First-principles data

SevenNet-l3i5+D3(BJ) (machine-learned potential) run on Bi2Sb2Se3Te3 in Cm (remark: without LO-TO splitting) finished: highest zone-center phonon = 166 cm⁻¹
DFT-PBEsol run on rhombohedral MnTi2SnO6 in R3, No. 146, neutral V_Mn center, calculated in a cell of 40 atoms finished: net spin moment of the cell = 15 μB, largest spin moment on one atom = 4.389 μB